First-principles data

formula  symmetry  system  method  remark  result  experiment
Mg3WPd12  P4/mmm  -  DFT-HSE06  -  density of states within about 0.4 eV of the Fermi energy 0.443 states/eV per atom  -
Ti<sub>2</sub>PtSiGe  #71  -  DFT-PBEsol  doubtful: the average over energy may be far from the value at the Fermi level itself, and can even change the other way  density of states within about 0.4 eV of the Fermi energy 0.642 states/eV per atom  -
HfZrV<sub>2</sub>Se<sub>2</sub>Te<sub>6</sub>  #6  -  r2SCAN+rVV10  -  density of states within about 0.4 eV of the Fermi energy 0.451 states/eV per atom; near-E<sub>F</sub> spin polarization 54.68 %; highest spin magnetic moment among all atomic sites 1.726 μ_B  -
Zr4AlIn  Pm  -  DFT-PBEsol  -  density of states within about 0.4 eV of the Fermi energy 0.960 states/eV per atom  -
YUO4  I41/amd  -  LDA (VWN)  doubtful  density of states within about 0.4 eV of the Fermi energy 0.838 states/eV per atom; near-E<sub>F</sub> spin polarization 73.64 %  -
Pb<sub>7</sub>In<sub>3</sub>O<sub>2</sub>  #65  -  mBEEF  -  density of states within about 0.4 eV of the Fermi energy 0.399 states/eV per atom  -
Co<sub>9</sub>CuSn<sub>2</sub>  #164  -  DFT-HSE06  -  density of states within about 0.4 eV of the Fermi energy 0.340 states/eV per atom; near-E<sub>F</sub> spin polarization -30.89 %; highest spin magnetic moment among all atomic sites 2.166 μ_B  -
Zr<sub>2</sub>VCo<sub>2</sub>Cu  #1  -  DFT-HSE06  -  density of states within about 0.4 eV of the Fermi energy 0.681 states/eV per atom  -
Mn13Fe3  Amm2  +2.4% biaxial strain in the (100) plane  HSE12  -  density of states within about 0.4 eV of the Fermi energy 0.316 states/eV per atom; near-E<sub>F</sub> spin polarization -42.15 %; highest spin magnetic moment among all atomic sites 3.706 μ_B  -
NbPt4Se8Te2  P3m1  -  r2SCAN+D3(BJ)  -  density of states within about 0.4 eV of the Fermi energy 0.306 states/eV per atom; polycrystalline shear modulus in the Voigt-Reuss-Hill approximation 26.53 GPa; Hill-averaged Young's modulus 65.83 GPa; C11 152.2 GPa; C12 47.42 GPa; C13 26.09 GPa  -
Ga<sub>7</sub>N<sub>2</sub>As<sub>3</sub>Sb<sub>2</sub>  #160  -  BEEF-vdW  -  density of states within about 0.4 eV of the Fermi energy 0.148 states/eV per atom  -
MnSeO5  C2/c  -  DFT-PBEsol  -  density of states within about 0.4 eV of the Fermi energy 0.274 states/eV per atom; near-E<sub>F</sub> spin polarization 30.69 %; highest spin magnetic moment among all atomic sites 2.480 μ_B  -
LaYRh2In4  C2/m  at 1.5 GPa  DFT-r2SCAN  -  density of states within about 0.4 eV of the Fermi energy 0.465 states/eV per atom  -
CrPS<sub>2</sub>  #12  -  DFT-HSE06  -  density of states within about 0.4 eV of the Fermi energy 0.193 states/eV per atom; highest spin magnetic moment among all atomic sites 2.877 μ_B  -
Cr<sub>2</sub>NiAu  #123  -  SCAN+rVV10  -  density of states within about 0.4 eV of the Fermi energy 0.911 states/eV per atom; near-E<sub>F</sub> spin polarization -10.35 %; highest spin magnetic moment among all atomic sites 2.979 μ_B  -
Ru<sub>3</sub>Cu<sub>2</sub>Co<sub>7</sub>  #156  -  BEEF-vdW  -  density of states within about 0.4 eV of the Fermi energy 1.016 states/eV per atom; near-E<sub>F</sub> spin polarization -30.85 %; highest spin magnetic moment among all atomic sites 1.661 μ_B  -
NpSi2  C2/c  -  SCAN+rVV10  -  density of states within about 0.4 eV of the Fermi energy 1.788 states/eV per atom; highest spin magnetic moment among all atomic sites 3.903 μ_B  -
HfZr2Hg3  I4/mmm  -  optPBE-vdW  doubtful: the average over energy may be far from the value at the Fermi level itself, and can even change the other way  density of states within about 0.4 eV of the Fermi energy 0.803 states/eV per atom  -
ScMnPb  #62  -  DFT-r2SCAN  -  density of states within about 0.4 eV of the Fermi energy 0.713 states/eV per atom; highest spin magnetic moment among all atomic sites 3.782 μ_B  -
IrGe<sub>4</sub>  #152  +2% uniaxial strain parallel to [11-20]  rMS-RPBEl  -  density of states within about 0.4 eV of the Fermi energy 0.229 states/eV per atom  -
Sn3Si5C6Ge2  P3m1  -0.8% biaxial strain in the (0001) plane  DFT-HSE06  -  density of states within about 0.4 eV of the Fermi energy 0.105 states/eV per atom  -
Nb<sub>8</sub>Co<sub>4</sub>SnSb<sub>3</sub>  #8  -1.2% isotropic strain within the (100) plane  DFT (LDA)  -  density of states within about 0.4 eV of the Fermi energy 0.851 states/eV per atom  -
Sc4CSeS2  P-1  -  DFT-HSE06  -  density of states within about 0.4 eV of the Fermi energy 0.256 states/eV per atom  -
Pd<sub>3</sub>PtCu<sub>4</sub>  #229  -  vdW-DF-cx  -  density of states within about 0.4 eV of the Fermi energy 1.104 states/eV per atom  -
HfRh  #51  -  DFT-HSE06  -  density of states within about 0.4 eV of the Fermi energy 0.515 states/eV per atom  -
manganese mononitride  #139  -2% isotropic strain within the (100) plane  DFT (LDA)  -  density of states within about 0.4 eV of the Fermi energy 0.782 states/eV per atom; highest spin magnetic moment among all atomic sites 2.484 μ_B  unstrained MnN (θ, tetragonally distorted rocksalt, I4/mmm): ordered moment = 3.3 μB (for Mn, 298 K, neutron powder diffraction)
VSb<sub>3</sub>S<sub>8</sub>  #166  -  rev-vdW-DF2  -  density of states within about 0.4 eV of the Fermi energy 0.357 states/eV per atom; near-E<sub>F</sub> spin polarization 8.73 %; highest spin magnetic moment among all atomic sites 0.639 μ_B  -
TiMo<sub>3</sub>Ge<sub>8</sub>  #6  -  DFT-PBEsol  -  density of states within about 0.4 eV of the Fermi energy 0.414 states/eV per atom  -
Ge<sub>3</sub>Sc<sub>2</sub>Se<sub>3</sub>Te<sub>3</sub>  #160  +2.4% isotropic strain within the (0001) plane  DFT (LDA)  -  density of states within about 0.4 eV of the Fermi energy 0.272 states/eV per atom  -
WFeRu6  P4/mmm  -  DFT-r2SCAN  not the ground state  density of states within about 0.4 eV of the Fermi energy 1.102 states/eV per atom; polycrystalline shear modulus in the Voigt-Reuss-Hill approximation 146.0 GPa; Hill-averaged Young's modulus 376.9 GPa; highest spin magnetic moment among all atomic sites 2.942 μ_B; polycrystalline Poisson's ratio ν (Hill average) 0.291; aggregate compressional wave velocity V<sub>P</sub> 6.214 km s⁻¹  -
TaNb5C3Te6  Cm  on the lattice of TaNb5C3Se6  r2SCAN+D3(BJ)  -  density of states within about 0.4 eV of the Fermi energy 0.275 states/eV per atom; polycrystalline Poisson's ratio ν (Hill average) 0.287  -
MgCoNi<sub>3</sub>O<sub>8</sub>  #166  +3% biaxial (11-20) strain at constant perpendicular cell length  DFT-HSE06  doubtful: the cells may differ in a second way, such as a distortion that only some of them made, so their differences needn't come from the stated change  density of states within about 0.4 eV of the Fermi energy 0.366 states/eV per atom; strain-induced change in total energy 13.30 meV atom⁻¹  -